Calculated properties

Compound & Symmetry & Case & Method & Remark & Mean electron effective mass [m_e] \\
\hline
TiSiO4 & P63 & - & PBEsol & - & 2.77 \\
hafnium zirconate & P-4m2, No. 115 & [110]–[001] shear strain: +2.25% & GLLB-SC & - & 1.15 \\
Ge5Si4Sn & Imm2, No. 44 & - & PBE & doubtful & 0.27 \\
SnSi11 & Cm & - & GFN1-xTB (tight binding) & doubtful: the gap is so narrow that the bands may be inverted & 0.49 \\
lead zirconate titanate 50/50 & P4/mmm, No. 123 & under 3 GPa pressure & LDA & doubtful & 0.68 \\
H2O5SZn & P-1, No. 2 & biaxially strained by -2.4% in the (100) plane & r2SCAN & - & 0.48 \\
Ca2F6Mg2O & Pmmn, No. 59 & biaxially strained by -2% in the (001) plane & PBE+D3(BJ) & - & 0.52 \\
O6PbSrZr2 & I-42m, No. 121 & - & PBEsol & doubtful & 0.50 \\